DFT results

Compound & Symmetry & System & Method & Remark & Interaction energy of the pair (negative for attraction) [eV] \\
\hline
Ca$_2$Co$_4$Ga$_5$Ge & P1 & large pair separation & LDA & doubtful: it includes the strain energy of another functional's geometry & -0.144 \\
In7HgP4As4 & P1 & middle pair & r2SCAN-L & doubtful: it includes the strain energy of another functional's geometry & 0.077 \\